Q: What does GGA-PBEsol give for hexagonal Li6AsSb (P-6m2)?
A: The lowest optical phonon at the zone centre (negative if imaginary) is 67.05 cm⁻¹, the mean electronic relative permittivity is 8.053 and the long-wavelength refractive index (mean over directions) is 2.838.

Q: What does PET-OMat-S (machine-learned potential) give for cubic Pd2Si (Fm-3m)?
A: The lowest optical phonon at the zone centre (negative if imaginary) is 184.7 cm⁻¹.